{"formula": "CrIr5", "sg": "P4/mmm", "case": "point defect Ni_Ir (site 2 of 3), site fraction 1/45", "xc": "r²SCAN+rVV10", "density of states within about 0.4 eV of the Fermi level [states/eV per atom]": 0.891}
{"formula": "SnY2Zn", "sg": "P21/m", "case": "(100) surface, t_film = 11.2 Å", "xc": "DFT (LDA)", "work function [eV]": 4.0}